DFT results

Q: What does HSE06 ΔSCF give for a Hf atom (bonded to 7 O at 2.02 to 2.31 Å; 6.5 Å from the defect's centre; 4.1 Å into the monoclinic HfO2 from the interface) at interstitial H (charge +1; 0.2 Å into the monoclinic HfO2 from the interface) in a stack of monoclinic HfO$_{2}$(001) slab supported on non-crystalline SiO$_{2}$ (remark: atoms' shifts narrowly missed their lab check; one small model of the interface; the frozen core made Hf's shifts 21% too large in test molecules)?
A: The ΔBE (Hf 4f, same atom, with defect minus without) is 0.20 eV.